Formula & Symmetry & System & Method & Density of states at the Fermi level [states/eV per atom] \\
\hline
Zr$_4$Al$_2$CO & P$\bar{3}$m1, trigonal & on the lattice of Ti4Al2CO & PBE & 0.508 \\
MgAl$_7$ & R$\bar{3}$m, rhombohedral & on the lattice of GaAl7 & r2SCAN & 0.340 \\